| formula | symmetry | method | theoretical smallest direct gap [eV] | hole mass (harmonic mean over directions) [m_e] |
|---|---|---|---|---|
| InBN2 | P3m1 | HSEsol | 1.860 | 0.512 |